Computed values

HSE06 on r2SCAN geometries predicts that an In atom (bonded to 6 O; 2.67 Å from the defect) at interstitial H (charge -1; as a hydroxyl; nearest metals In at 2.5 Å, In at 2.7 Å, Ga at 2.8 Å, In at 2.8 Å and In at 2.9 Å) in a-InGaZnO (In:Ga:Zn = 2:2:1) (remark: such values missed their lab check, which had only other elements; a learned potential made the glass; metals trap two of the electrons, and in HSE06 such forms are almost never as stable as charge +1) has a quadrupole coupling C_Q of ¹¹⁵In of 103 MHz.